RPBE predicts that the (021) surface of Rh7CuGe8 [Pm] (slab: large) has an Ead of H using RPBE of -0.18 eV, a ΔE_ads(CO) at the RPBE level of -1.02 eV and a RPBE ΔΔE_ads (H − CO) of 0.84 eV.
RPBE predicts that the (001) facet of Mg14Pt16Tl3 [#123] has an Ead of H using RPBE of 0.07 eV.
RPBE gives the (116) facet of Ga2SnBi2 [#139] (remark: relaxed again to a volume 9% larger than its try's) an Ead of H using RPBE of 0.36 eV, a ΔE_ads(OH) at the RPBE level of -0.02 eV and a RPBE ΔΔE_ads (H − OH) of 0.39 eV.
RPBE gives the (0001) facet of Ru3Pt [#166] (slab: large) an Ead of H using RPBE of -0.02 eV.
RPBE gives the (010) facet of Pd3In2P [#63] an Ead of H using RPBE of -0.27 eV, a ΔE_ads(OH) at the RPBE level of -0.29 eV and a RPBE ΔΔE_ads (H − OH) of 0.02 eV.
RPBE gives the (001) facet of Mn4Fe3CuAs4 [#129] an Ead of H using RPBE of 0.35 eV, a ΔE_ads(CO) at the RPBE level of -0.88 eV and a RPBE ΔΔE_ads (H − CO) of 1.24 eV.
RPBE predicts that the (001) facet of Fe10BeZn [#123] (slab: large) has an Ead of H using RPBE of -0.25 eV, an Ead of N using RPBE of -1.16 eV and a hydrogen adsorption energy minus nitrogen adsorption energy calculated with the RPBE functional of 0.90 eV.
RPBE predicts that the (10-10) facet of ZrN [#194] (slab: large) has an Ead of H using RPBE of -0.83 eV.
RPBE gives the (110) facet of TiSi2 [#139] an Ead of H using RPBE of -0.12 eV.
RPBE predicts that the (0001) facet of Ti6Ta3Au4C6 [#166] (slab: large) has an Ead of H using RPBE of 0.44 eV.
RPBE gives the (111) facet of CaLaCoCuGe2N2 [#25] an Ead of H using RPBE of -0.61 eV.
RPBE gives the (111) facet of Li3MnAu4Sn4 [#215] (slab: large) an Ead of H using RPBE of 0.11 eV, a ΔE_ads(CO) at the RPBE level of -0.42 eV and a RPBE ΔΔE_ads (H − CO) of 0.53 eV.
RPBE gives the (111) facet of Li2Ir2Zn3Ga [#224] an Ead of H using RPBE of -0.38 eV, a ΔE_ads(OH) at the RPBE level of -0.75 eV and a RPBE ΔΔE_ads (H − OH) of 0.37 eV.
RPBE predicts that the (10-10) facet of Rh2BiTe [#187] has an Ead of H using RPBE of -0.41 eV, a ΔE_ads(CO) at the RPBE level of -1.51 eV and a RPBE ΔΔE_ads (H − CO) of 1.10 eV.
RPBE gives ZrNi3P3 [#139] an Ead of H using RPBE of 0.13 eV.
RPBE gives the (001) facet of Ni3Be2 [#123] an Ead of H using RPBE of -0.46 eV, a ΔE_ads(OH) at the RPBE level of -0.20 eV and a RPBE ΔΔE_ads (H − OH) of -0.25 eV.